BaFe<sub>2</sub>Se<sub>4</sub> (#87), (101) face, 8.6 Å thick film by PBEsol (remark: not the ground state; doubtful) => surface energy per unit area 0.71 J m-2